DFT results

Formula & Space group & Case & Method & Remark & Result \\
\hline
InGaZnO₄ in a low-density amorphous state at 5.53 g/cm³ & - & Ga atom (neighbours O at 1.87, 1.92, 1.96 and 2.01 Å; nearest metal Zn at 2.76 Å; 2.02 Å from the defect) with the most spin in its sphere at an O vacancy with one H 2.6 Å away (charge 0; as H on metal; the missing O was bonded to 1 Ga and 3 Zn; the metals nearest to the vacant site are Ga at 2.0 Å, Zn at 2.3 Å, Zn at 2.6 Å, Zn at 2.8 Å and Zn at 3.3 Å) & HSE06 on r2SCAN geometries & not checked against measurements; a learned potential made the glass; the structure isn't a minimum in HSE06; it may ionize in a larger cell; this method's Ga and In couplings were 30 to 70% too small in two measured radicals; the isotropic part lacks core polarization; this form is never the stable one in HSE06 & Ga-69 isotropic HFCC 1492 MHz; ⁶⁹Ga hyperfine tensor eigenvalue closest to zero 1450 MHz; intermediate-magnitude principal component of the gallium-69 hyperfine interaction 1452 MHz; principal value of A(⁶⁹Ga) with the largest magnitude 1574 MHz \\
amorphous In-Ga oxide (In:Ga = 2:1) & - & O atom (bonded to 3 In and 1 Ga; 2.59 Å from the defect) at an O vacancy (charge 0; the missing O was bonded to 2 In and 2 Ga; nearest metals In at 1.8 Å, Ga at 1.8 Å, In at 2.1 Å, Ga at 2.3 Å and Ga at 3.7 Å) & LAK on r2SCAN geometries & such values missed their lab check; a learned potential made the glass & ¹⁷O quadrupole coupling constant (C_Q) 3.80 MHz \\
HfZrO₄ & Pc & La–Ta complex (La_Zr–Ta_Hf), polar orthorhombic phase, Hf and Zr in alternate (001) planes, charge -1, spin 1/2, about C1 symmetry, nucleus: O with 1 Ta at 2.07 Å, 2 Zr at 2.13 to 2.25 Å and 1 Hf at 2.29 Å, 2.07 Å from the atom with the most spin & HSE06 hybrid DFT & - & oxygen-17 hyperfine interaction tensor eigenvalue closest to zero 4.33 MHz; principal component of A(¹⁷O) with the second-largest magnitude -4.34 MHz; largest-magnitude principal value of the ¹⁷O hyperfine tensor 6.00 MHz; core correction A_1c to the ¹⁷O Fermi-contact hyperfine coupling 0.68 MHz \\
Mo(110) (clean surface) & - & Ru atom (bonded to 5 C, and to 4 Mo of the surface) of intact adsorbed (benzene)(1,3-cyclohexadiene)ruthenium, at a coverage of 0.89/nm² & RPBE ΔSCF on r2SCAN+rVV10 geometries & its lab check passed, but had no case like this; partly dissociated, with a bond stretched by over 18%; its calibration, in a metal, may not carry over; less sure for a transition metal in a compound & E_B(Ru 3d5/2) (E_F = 0, calibrated to one experimental line) 279.62 eV \\
rutile (TiO₂) & - & Ga–H complex (Ga_Ti–Hᵢ), charge -1, spin 1/2, about C1 symmetry, nucleus: Ti with 6 O at 1.95 to 2.04 Å, with the most spin & r2SCAN on HSE06 geometries & hardly checked against measurements for such a metal; the orbital term is left out, and may be large; in a test radical the isotropic part was over 25% off the all-electron value & ⁴⁷Ti anisotropic hyperfine coupling b (A∥ = a + 2b) 8.26 MHz \\
Sn at the (112̄3)[11̄00] symmetric tilt grain boundary of hcp Ru & - & solute on the Ru site 1.7 Å away from the interface plane, boundary area of 0.83 nm² per solute atom & r2SCAN meta-GGA & this method missed its lab check & E_seg vs. substitutional solute in bulk Ru (E_seg < 0: segregation favored) -0.67 eV \\
diamond cubic Si & Fd-3m & Au on Si's site next to interstitial vanadium (V, which isn't a vacancy), charge -1, spin 3/2, about C3v symmetry, nucleus: Si with 4 Si at 2.35 to 2.36 Å, 6.09 Å from the atom with the most spin, mean of 6 alike & PBEsol on HSE06 geometries & sensitive to the k-mesh; the isotropic part lacks core polarization & Si-29 contact hyperfine constant 2.00 MHz; silicon-29 dipolar hyperfine coupling constant (A∥ − A_iso)/2 0.29 MHz \\
α-quartz SiO₂ & P3₂21 & Ga–Li complex (Ga_Si–Liᵢ), charge +1, spin 1/2, about C1 symmetry, nucleus: O with 1 Si at 1.61 Å, 1 Ga at 1.81 Å and 1 Li at 1.94 Å, 3.02 Å from the atom with the most spin & r2SCAN on HSE06 geometries & HSE06, which gave the structure, may spread the hole too far; in a test radical the isotropic part was over 25% off the all-electron value & isotropic hyperfine parameter a for ¹⁷O -2.80 MHz; ¹⁷O anisotropic hfi parameter (A∥ − a)/2 -7.09 MHz \\
amorphous phase of In-Ga-Zn-O with 1:4:1 cation stoichiometry & - & O atom (bonded to 2 Ga and 1 Zn; 3.69 Å from the defect) at an O vacancy holding one H (charge -1; as H on metal; the missing O was bonded to 1 In, 1 Ga and 1 Zn; nearest metals Zn at 2.2 Å, Ga at 2.2 Å, In at 2.5 Å, Ga at 2.8 Å and Zn at 3.1 Å) & r2SCAN meta-GGA & not checked against measurements; a learned potential made the glass; it may ionize in a larger cell; metals trap two of the electrons, and in HSE06 such forms are almost never as stable as charge +1; without the cell's charged background, about 0.2 eV higher per unit of positive charge; with the core hole its sign may differ & initial-state chemical shift of the O 1s binding energy from its mean in the defect-free film 0.33 eV; ΔE_B(O 1s, initial state) with respect to the same site in the defect-free cell -0.10 eV \\
In-Ga-O in the amorphous phase (In:Ga at. ratio 1:5) & - & Ga atom (bonded to 4 O; to 5 O without the defect; 2.26 Å from the defect) at an O vacancy (charge 0; the missing O was bonded to 1 In and 2 Ga; nearest metals Ga at 1.5 Å, In at 1.8 Å, Ga at 2.3 Å, Ga at 3.2 Å and Ga at 3.4 Å) & LAK on r2SCAN geometries & such values missed their lab check; a learned potential made the glass & quadrupole interaction constant C_Q of the ⁷¹Ga nucleus 22.8 MHz \\
m-HfO₂(1̄11) surface with mixed hydroxylation, 2.3 bridging and 2.3 terminal OH per nm² & - & reaction Ni(CO)4 → Ni(CO)3* + CO (neutral ligand's displacement), surface supercell of 1.31 nm² & transition-state theory on ωB97M-V//r2SCAN+rVV10 & not checked against measurements & lg(k/s⁻¹), adsorbed state → TS, at 300 °C 2.6; lg(k/s⁻¹), adsorbed state → TS, at 400 °C 4.2 \\
bare Cu(111) & - & C atom (bonded to 3 H and O; C-O 1.40 Å) of intact adsorbed Al(OMe)3, coverage 1.14 per nm² & RPBE ΔSCF on r2SCAN+rVV10 geometries & not checked against measurements & core-level C 1s binding-energy shift (relative to C bonded to 3 H and O in gaseous Al(OMe)3, after adding the adsorbate-free surface's work function) -1.72 eV \\
a single Rh adatom on Pd(100) & - & - & transition-state theory on RPBE with PBEsol's prefactor & the same calculation in r2SCAN+rVV10 missed its lab check on barriers; the slab's magnetism may be an artefact; the prefactor is assumed, and may be tenfold off & adatom-surface atom exchange rate per path at 25 °C 140 s⁻¹; adatom-surface atom exchange rate per path at 100 °C 17000 s⁻¹; adatom-surface atom exchange rate per path at 250 °C 4e+06 s⁻¹; adatom-surface atom exchange rate per path at 400 °C 8.3e+07 s⁻¹ \\
AlN, layered hexagonal, buckling suppressed by constraint, cation-site dopants Mg (25%) and W (8.33%) & - & relaxed lattice parameters and positions (zero stress), one Al₃₂Mg₁₂W₄N₄₈ SQS, no configurational averaging & r2SCAN+rVV10 & not checked against measurements; a structure has almost no gap, so the k-mesh may be too coarse & total energy relative to the wurtzite structure 100.8 meV per formula unit \\
Si–O bond-breaking reaction between H2O and the organosilicate low-k model compound Si(CH₃)₂(OH)-OH in the aqueous phase & - & microsolvated by 3 additional waters, in pure water, associative channel & ωB97M-V/SMD//B3LYP-D4 & this method missed its lab check & electronic energy of the third intermediate (an adduct) with respect to the isolated reactants 68.1 kJ/mol; electronic energy of the fourth transition state relative to the separated reactants (Si-O breaks and 3 H transfers) 84.2 kJ/mol; ΔE_el(separated reactants → product complex) -36.3 kJ/mol \\
amorphous phase of In-Ga-Zn-O with 2:1:3 cation stoichiometry & - & O atom (bonded to 1 In and 3 Zn at 1.97 to 2.28 Å), no defects, quench #5 & r2SCAN with semicore states & such values missed their lab check; a learned potential made the glass & ¹⁷O quadrupole coupling constant (C_Q) -1.24 MHz \\
surface reaction WO₂Cl₂(ads) + Si(CH₃)₃(ads) → WO₂Cl(ads) + SiCl(CH₃)₃(ads) on W(110) & - & - & harmonic transition-state theory on optB88-vdW//rev-vdW-DF2 & the same calculation in rev-vdW-DF2 missed its lab check on barriers; a pose with a barely broken bond is lower; an earlier saddle may be higher & log10 of the forward reaction rate per site in s⁻¹ at unit coverages and 200 °C -2.8; log10 of the forward reaction rate per site in s⁻¹ at unit coverages and 300 °C 0.3; log10 of the forward reaction rate per site in s⁻¹ at unit coverages and 400 °C 2.4 \\
Ga-Zn-O in the amorphous phase (Ga:Zn at. ratio 1:5) & - & O atom (bonded to 3 Ga; 2.82 Å from the defect) at an O vacancy holding one H (charge +1; as H on metal; the missing O was bonded to 2 Ga and 1 Zn; nearest metals Ga at 1.7 Å, Zn at 2.0 Å, Ga at 2.9 Å, Zn at 3.1 Å and Ga at 3.4 Å) & r2SCAN meta-GGA & such values missed their lab check; a learned potential made the glass & ¹⁷O quadrupole coupling constant (C_Q) 5.65 MHz; electric field gradient asymmetry parameter 0.64 \\
Co impurity at the coincidence-matched Ir(111)/Ta(110) (bcc) heterointerface & - & areal solute density 1/0.77 nm⁻², commensurate 6:5 surface cells, θ = 19.5°, ε(Ta) = 0.8%, -1.3% & r2SCAN meta-GGA & not checked against measurements; an idealized interface, with no sites tried inside the Ta; the conductor would break within itself first & energy of segregation to the free tantalum fracture surface from substitutional solution in bulk iridium (negative when exothermic) 0.15 eV \\
the reaction Ir(CH2CHCH2)3* → Ir(CH2CHCH2)2(CH2CHCH)* + H* on Ir(211) precovered with 7.7 O per nm² & - & 1.82 nm² cell & rev-vdW-DF2 & - & transition-state C–H bond length for the bond being broken 1.50 angstrom; abs(ν_imag) at the TS, rigid slab 739 cm⁻¹; net adsorbate charge at the transition state from Bader analysis 0.26 e; ZPE correction to E_a,fwd -0.15 eV \\
α-Al₂O₃ & R3̄c & Ni interstitial defect (Niᵢ), charge +2, spin 1, about S6 symmetry, nucleus: Ni with 6 O at 1.97 Å and 2 Al at 2.24 Å, part of the defect and with the most spin & PBEsol on HSE06 geometries & transition-metal guests' couplings missed their lab check; much of the isotropic part may be the PAW potential's error; the orbital term is left out, and may be large & isotropic ⁶¹Ni hyperfine interaction 56.8 MHz \\
In-Zn-O in the amorphous phase (In:Zn at. ratio 1:1) & - & O atom (neighbours Zn at 1.94 Å (which has 4 O), Zn at 2.08 Å (4 O), Zn at 2.09 Å (4 O), In at 2.18 Å (5 O); 2.6 Å from the defect) at interstitial H (charge -1; as H on metal; nearest metals Zn at 1.7 Å, Zn at 1.8 Å, Zn at 2.8 Å, Zn at 3.1 Å and In at 3.5 Å) & LAK ΔSCF on r2SCAN geometries & not checked against measurements; a learned potential made the glass; usually not the lowest form at this charge; without the cell's charged background, about 0.2 eV higher per unit of positive charge & O 1s core-level shift (CLS) from the mean O binding energy in the pristine film -0.60 eV \\
m-ZrO₂ & - & Cl–Ta complex (Cl_O–Ta_Zr), charge 0, spin 1, on the O site with 3 Zr at a mean 2.09 Å, about C1 symmetry, nucleus: O with 3 Zr at 2.14 to 2.29 Å and 1 Ta at 2.22 Å, 2.22 Å from the atom with the most spin & DD-PBE0 on HSE06 geometries & - & isotropic hyperfine parameter a for ¹⁷O 0.94 MHz; ¹⁷O anisotropic hfi parameter (A∥ − a)/2 1.90 MHz; e²qQ/h for ¹⁷O -1.79 MHz; integrated spin magnetization in the atom's Voronoi volume 0.066 electrons \\
reaction RuCl₂(CO)₃* → RuCl₂(CO)₂* + CO* on Ru/Si-terminated CsCl-type RuSi(110) precovered with 14.4 Si per nm² & - & A = 0.97 nm² & harmonic transition-state theory on rev-vdW-DF2 & this method missed its lab check on clean surfaces' barriers; the surface itself rearranges; the barrier may be too high, as the path starts above the reactants' lowest state; only an estimate, as no saddle converged; may be too fast, as any rise to the separated fragments isn't counted & log10(k_f/s⁻¹) at 200 °C 2.6; log10(k_f/s⁻¹) at 300 °C 4.2; log10(k_f/s⁻¹) at 400 °C 5.4 \\
In-Zn-O in the amorphous phase (In:Zn at. ratio 5:1) & - & Zn atom (bonded to 4 O; 3.85 Å from the defect) at interstitial H (charge -1; as a hydroxyl; nearest metals Zn at 2.5 Å, In at 2.6 Å, In at 2.9 Å, In at 2.9 Å and In at 3.0 Å) & LAK on r2SCAN geometries & such values missed their lab check; a learned potential made the glass; it may ionize in a larger cell; metals trap two of the electrons, and in HSE06 such forms are almost never as stable as charge +1; the sign means little, as η is near 1 & ⁶⁷Zn C_Q -26.6 MHz \\
amorphous HfO₂ film on a monolayer of WS₂ & - & O atom (bonded to 3 Hf at 2.04 to 2.23 Å; 4.4 Å from the defect's centre; 6.6 Å into the amorphous HfO2 from the interface) at an O vacancy (charge +2; 5.2 Å into the amorphous HfO2 from the interface) in a stack & r2SCAN ΔSCF on HSE06+D3(BJ) geometries & atoms' shifts narrowly missed their lab check; one small model of the interface; includes a wider rearrangement of the stack & O 1s BE shift vs. the same atom without the defect 0.81 eV \\
transition state 2 of the Si(NHSiH₃)(OH)₂-NHSiH₃ + HF₂⁻ reaction in water (Si-N cleavage, silicon nitride cluster model) & - & 3 further explicit waters, etchant at 1 mol/L, associative path; at this point: 2 H transfers & B3LYP-D4/C-PCM & - & Si–N distance to the leaving group 1.736 angstrom; absolute value of the imaginary frequency 734 cm⁻¹ \\
amorphous In-Ga-Zn oxide (In:Ga:Zn = 5:1:6) & - & O atom (bonded to 2 In and 2 Zn; 3.11 Å from the defect) at an O vacancy holding one H (charge +1; as H on metal; the missing O was bonded to 1 In and 2 Zn; nearest metals Zn at 1.9 Å, Zn at 2.0 Å, In at 2.3 Å, Zn at 2.8 Å and Zn at 3.1 Å) & r2SCAN meta-GGA & not checked against measurements; a learned potential made the glass; includes a lasting rearrangement of the glass; without the cell's charged background, about 0.2 eV higher per unit of positive charge; with the core hole its sign may differ & initial-state chemical shift of the O 1s binding energy from its mean in the defect-free film 0.23 eV; ΔE_B(O 1s, initial state) with respect to the same site in the defect-free cell -0.10 eV \\
atomic Cl adsorbed on Si-terminated Mo3Si(110) precovered with 8.9 Si per nm² & - & 1.35 nm² cell & rev-vdW-DF2 & - & Bader net charge Q_ads -0.73 e; work function shift upon adsorption 0.07 eV; highest harmonic wavenumber of the adsorbate 323 cm⁻¹ \\
Au & Fm-3m & free-standing 0.71 nm thick (111) film, 3 atomic layers, with 6.8 N atoms/nm² adsorbed in an ordered layer on the top face, 300 K, current along [10-1] & r2SCAN meta-GGA & not checked against measurements; the adsorbed layer is unstable against desorbing as molecules & ballistic conductance per unit width at E − E_F = -0.2 eV 4.23 G₀/nm; ballistic conductance per unit width at E − E_F = -0.1 eV 4.63 G₀/nm; ballistic conductance per unit width at E − E_F = +0.1 eV 4.30 G₀/nm; ballistic conductance per unit width at E − E_F = +0.2 eV 3.54 G₀/nm \\
Al-doped GaSb (F-43m, 5.5×10²⁰ cm⁻³, 3.12% of Ga sites substituted) & - & neutral dopants in a periodic supercell, lattice constants fixed at the undoped r2SCAN+rVV10 values, without SOC & TASK on r2SCAN geometries & not checked against measurements & VBM shift upon doping, with host-core alignment -0.011 eV; remaining spectral weight at the top of the valence band 100 %; Al character of the VBM 0.3 %; CBM energy of the doped crystal relative to the pristine CBM, after alignment at the host cores 0.048 eV; spectral weight retained by the conduction band edge 98 %; projection of the CBM state onto Al 0.3 % \\
dissociation of adsorbed H₂O₂ into adsorbed OOH and H on CH₂CHCH₂-precovered Rh(111) (3.0 CH₂CHCH₂ per nm²) & - & A = 1.01 nm² & harmonic transition-state theory on RPBE//rev-vdW-DF2 & any barrier to entering the layer is left out; may be too fast, as any rise to the separated fragments isn't counted; a reactant or product has no intact minimum & log10 of the reactive sticking probability at 300 °C, assuming no blocking by the layer -9.3 \\